1. YScGe2 [#26]: optB86b-vdW (remark: doubtful: it includes the strain energy of another functional's geometry) ΔEf -0.89 eV per atom
2. Au3In3Sn [#148]: PET-OMat-S (machine-learned potential) ΔEf -0.17 eV per atom